DFT results

r²SCAN gives SrCaPdSi3 in Fmmm a Pd 4d orbital occupancy per atom of 9.5, an EF-referenced center of mass of the occupied Pd 4d partial DOS of -3.24 eV, a Si 3p orbital occupancy per atom of 3.3 and an EF-referenced center of mass of the occupied Si 3p partial DOS of -2.74 eV.

r²SCAN gives Rb2O2 in Cmce an E_f of -1.12 eV atom⁻¹. In experiments on Rb2O2 (Immm), the formation enthalpy is -472 kJ/mol (298 K).

r²SCAN+rVV10 gives CaZrCl6 in C2/m a cell volume per atom of 27.2 A^3/atom.

r²SCAN+rVV10 shifted to the HSE06 gap predicts that C11H13NO in P21 has a long-wavelength refractive index of 1.73, an ε_inf of 2.98, a refractive index n (λ = 589 nm) of 1.76, a double refraction at long wavelengths of 0.031, a birefringence value (Δn) at λ = 589 nm of 0.036 and an Abbe number (νd) of 27.

r²SCAN gives Ti2RuPt5 in Pbam a cell volume per atom of 14.8 A^3/atom.

r²SCAN predicts that BiRhO3 in Pnma has a band-gap shift per unit pressure of 6.9 meV/GPa, a calculated ∂Eg/∂(ln V) of -1.33 eV, a calculated logarithmic volume derivative of the minimum direct bandgap of -1.46 eV and a bulk modulus (K) of 192 GPa.

r²SCAN gives Ti5WAl2 in I4/mmm a DOS at EF with SOC of 0.47 per eV per atom and a cohesive energy with SOC of 5.01 eV atom⁻¹.

r²SCAN gives Ca3AsN in Pnma a stiffness matrix element C11 of 125 GPa, a stiffness matrix element C12 of 28.5 GPa, a stiffness matrix element C13 of 35.1 GPa, a stiffness matrix element C22 of 136 GPa, a stiffness matrix element C23 of 37.5 GPa and a stiffness matrix element C33 of 125 GPa.

r²SCAN gives D022 MoNi3 a stiffness matrix element C11 of 343 GPa, a stiffness matrix element C12 of 227 GPa, a stiffness matrix element C13 of 202 GPa, a stiffness matrix element C33 of 353 GPa, a stiffness matrix element C44 of 146 GPa and a stiffness matrix element C66 of 116 GPa.

r²SCAN predicts that Hf3Al3N in Fd-3m has an E_f of -0.87 eV atom⁻¹.

r²SCAN gives KErW2O8 in C2/c an incompressibility of 107 GPa.

r²SCAN shifted to the HSE06 gap predicts that K3Lu(PO4)2 in P-3 has a long-wavelength refractive index of 1.61, an ε_inf of 2.60, a refractive index n (λ = 589 nm) of 1.63, a double refraction at long wavelengths of 0.008, a birefringence value (Δn) at λ = 589 nm of 0.008 and an Abbe number (νd) of 71.

r²SCAN predicts that Nd2Zn5Pb in Cmcm has an unscreened plasma frequency of 2.97 eV, an rms Fermi velocity ⟨v_F²⟩^(1/2) of 4.28 ×10⁵ m/s, a ρλ of 26.5 ×10⁻¹⁶ Ω m², a smallest intraband plasma frequency of 1.79 eV, an ωp,max of 4.06 eV and a ρ0λ along the best axis of 14.5 ×10⁻¹⁶ Ω m².

r²SCAN gives BaSiF6 in R-3m an electric field gradient (EFG) Vzz at barium nuclei of 1.02 ×10²¹ V/m², a ηQ(Ba) of 0.00, a magnitude of CQ(Ba) of 5.85 MHz, a highest nuclear quadrupole resonance frequency of barium of 2.92 MHz, an electric field gradient (EFG) Vzz at silicon nuclei of -0.24 ×10²¹ V/m² and a ηQ(Si) of 0.00.

r²SCAN+rVV10 gives Rb3Nd2AcSe6 in C2/m a hole effective mass along the a axis of 0.71 m₀, a hole effective mass along the b axis of 0.72 m₀ and a hole effective mass perpendicular to the ab plane of 3.2 m₀.

HSE06 predicts that La3YV4O16 in C222 has a calculated band gap including spin-orbit coupling of 4.56 eV.

r²SCAN predicts that Ca2Pd3CuSi4 in P-4m2 has an ε2 at 3 eV excluding the intraband (Drude) term of 4.2 and an ε2 at 5 eV excluding the intraband (Drude) term of 6.3.

r²SCAN gives Rh2NiSi in Fm-3m an ε2 at 3 eV excluding the intraband (Drude) term of 15 and an ε2 at 5 eV excluding the intraband (Drude) term of 6.4.

r²SCAN gives Hf3PdAl3Si2 in P-62m a L* value of 78, an a* of 1, a b* value of 4 and a C*ab of 4.

HSE06 gives KMnTiCl6 in C2/c a largest absolute integrated magnetization in any Mn atomic sphere of 4.49 Bohr magnetons and a largest absolute integrated magnetization in any Ti atomic sphere of 0.84 Bohr magnetons.

r²SCAN+U+rVV10 gives Tl2LaMnBr8 in P-1 a Js of 0.12 T.

r²SCAN+U predicts that Na3MnIn3O8 in R-3m has a Mn–O nearest-neighbor distance of 1.95 Å, an In–O nearest-neighbor distance of 2.16 Å and a Na–O nearest-neighbor distance of 2.40 Å.

r²SCAN gives Ce2NpO6 in P-3m1 a Np spin moment magnitude (with SOC) of 2.46 Bohr magnetons and a net μ_spin (SOC) of 2.84 μB per formula unit.

r²SCAN gives Sc3MgO in Pmmm a ρλ along the worst axis of 26.8 ×10⁻¹⁶ Ω m².